First-principles data

| Compound | Space group | Method | Result |
|---|---|---|---|
| tetragonal cadmium beryllium selenide (Cd4BeSe5) | I-4 | r2SCAN's bands fitted to HSE06's (with spin-orbit coupling) | band gap of the bands used, in HSE06 with spin-orbit coupling 1.84 eV |
| rhombohedral Sn4SbTe3 | R-3m | r2SCAN+rVV10 | magnetic moment 0.00 μB/atom |
| LiNiNbO4 | P4322 | r2SCAN+U | density 4.87 g/cm³; energy above competing phases 45 meV/atom |
| orthorhombic gadolinium yttrium vanadium oxide (Gd3YV4O16) | C222 | DFT-r2SCAN | bulk modulus 135 GPa |